tantalum niobium sulfide (TaNbS) (P4/nmm, No. 129) by DFT-r2SCAN => net moment 0.00 μB/atom